Simulation summary

Within HISS + transition-state theory with r2SCAN prefactors, O vacancy in amorphous In–Ga–O with a cation ratio In:Ga of 3:1 (remark: a learned potential made the glass; not checked against measurements) is found to have an inter-sample standard deviation of the diffusivity activation energy, charge state +2, between 100 and 400 °C of 0.26 eV.
Within HSE06 + transition-state theory with r2SCAN prefactors, low-density amorphous InGaZnO₄ (4.75 g/cm³) with an O vacancy (remark: a learned potential made the glass; not checked against measurements) is found to have an inter-sample standard deviation of the diffusivity activation energy, charge state +2, between 100 and 400 °C of 0.16 eV.